Calculated properties

thermal ALD of NiAl on Al/Ni-terminated NiAl(110) from Ni(dmap)2, then Al(C2H5)3, doses: 10 Pa for 2 s then 100 Pa for 10 s, with 5 s purges, dmap: 1-dimethylamino-2-propoxide; a mean-field microkinetic model on RPBE//rev-vdW-DF2 (worse than guessing on published processes) (remark: this model missed its lab check; growth from the precursor alone may be false; the model has no sink for the precursor's carbon, so any that stays limits growth; no growth of NiAl; that may be false, as this functional puts deposition too far uphill); net per-cycle Al growth at 100 °C 0.00 atoms/nm²; net per-cycle Ni growth at 100 °C 0.00 atoms/nm²; net per-cycle Al growth at 200 °C 0.00 atoms/nm²; net per-cycle Ni growth at 200 °C 0.00 atoms/nm²
thermal ALD of ZrAl3 on Al-terminated D023-ZrAl3(110) from ZrI4, then AlH3(N(CH3)3), doses: 10 Pa for 2 s then 100 Pa for 10 s, with 5 s purges; a mean-field microkinetic model on r2SCAN+rVV10//rev-vdW-DF2 (worse than guessing on published processes) (remark: this model missed its lab check; some by-products' volatility is assumed; the cycles deposit an excess of the co-reactant's metal, off the film's composition; the amount may depend on the film's assumed reach; the co-reactant alone keeps depositing its own metal); net per-cycle Al growth at 300 °C 4.2e+06 atoms/nm²; net per-cycle Zr growth at 300 °C 5.3 atoms/nm²; net per-cycle Al growth at 400 °C 1.1e+07 atoms/nm²; net per-cycle Zr growth at 400 °C 6.4 atoms/nm²